Calculated properties

formula	space group	system	functional	remark	result
hydrogen–lanthanum neutral-atom pair in isolation	-	lowest electronic state found, unrestricted calculation	scalar-relativistic r2SCAN	spin-contaminated, so the true ground state's may differ	net number of unpaired spins (0.05 Å apart) 2; net number of unpaired spins (0.07 Å apart) 2; net number of unpaired spins (0.1 Å apart) 2; net number of unpaired spins (0.125 Å apart) 2; net number of unpaired spins (0.5 Å apart) 0.00; net number of unpaired spins (0.6 Å apart) 0.00
the gas-phase reaction SiCl3(O2CH) → SiHCl3 + CO2	-	-	transition-state theory on r2SCAN-D4//PBE0-D3(BJ)	not checked against measurements	log10 of the high-pressure rate constant in s⁻¹ (200 °C) -11.0; log10 of the high-pressure rate constant in s⁻¹ (300 °C) -6.8; log10 of the high-pressure rate constant in s⁻¹ (400 °C) -3.9
amorphous In-Ga-Zn oxide (In:Ga:Zn = 4:1:1)	-	Zn atom (bonded to 4 O; 2.44 Å from the defect) at an O vacancy (charge +2; the missing O was bonded to 1 In, 1 Ga and 2 Zn; nearest metals In at 2.3 Å, Zn at 2.4 Å, Zn at 2.5 Å, Ga at 3.1 Å and Zn at 3.2 Å)	LAK on r2SCAN geometries	such values missed their lab check; a learned potential made the glass; includes a lasting rearrangement of the glass	quadrupole coupling C_Q of ⁶⁷Zn -30.1 MHz
Fd-3m silicon host with tin impurities at 3.12% occupancy of the Si site (1.5×10²¹ cm⁻³)	-	regularly spaced neutral dopants, constrained to the pristine r2SCAN cell	DFT (r2SCAN)	not checked against measurements	theoretical change in the band gap from the dopants' lattice strain alone 0.032 eV
rhombohedral-stacked WS2 bilayer in the AbA BcB configuration	-	atomic planes listed from the bottom, A/B/C for anions and a/b/c for cations	HSE06-D3(BJ) on r2SCAN+rVV10 geometries	not checked against measurements	electrostatic potential step (vacuum above minus below) -47.6 mV
the gas-phase reaction MoO2F2 → MoOF2 + O	-	-	r2SCAN+rVV10//PBE0-D3(BJ)	not checked against measurements	reaction enthalpy at 298 K 656.5 kJ/mol
initially bare Cu(111), after adsorbing 13.7 F per nm²	-	removal of one surface atom as Cu(g), 0.66 nm² cell	rev-vdW-DF2//r2SCAN+rVV10	not checked against measurements; a rebuilt layer, which a real surface needn't reach; an upper bound	removal energy (at the easiest site found, with any ligands taken from the surface) 3.83 eV
cubic CaF2	Fm-3m	sulfur incorporated on the fluorine sublattice	DD-RSH-CAM	an unsure finite-size correction; the carriers may be the host's own; a charge may not be stable; the host's gap may be too wide; this method missed its lab check	transition level above valence band (+5/+3) 3.98 eV; transition level below conduction band (+5/+3) 9.36 eV